DFT results

[rev-vdW-DF2] O8 Pb3 Sb2 in C2/m: computed electronic band gap = 1.66 eV